Computed values

Task: estimate the PBEsol on r²SCAN+rVV10 geometries result for a vacuum-separated ZrO2 (100) slab containing 6 cation planes and constructed from the non-centrosymmetric orthorhombic structure (space group Pca2_1) (polar axis c, 1×2 cell, bare, doped with 1 N for O and 1 F for O per 51 Å² cell, dopants in the second cation layer) (remark: not checked against measurements; the doped film is only metastable).
Answer: solution energy of N taking up HF and NH3 and giving off H2O 1.642 eV per N and change in E_vac(dopant side) − E_vac(far side) due to doping -0.30 eV